Simulation summary

PET-OMAD-S (machine-learned potential) run on Nb2Ta3C5 in C2/m, -1% uniaxial strain along [010] finished: volume per atom = 10.9 Å³/atom